First-principles data

Formula, Symmetry, Method, C33 [GPa], C44 [GPa], Poisson's ratio (Voigt–Reuss–Hill average)
Ta2WPtSe8, P3m1, rVV10, 49.80, 8.14, 0.287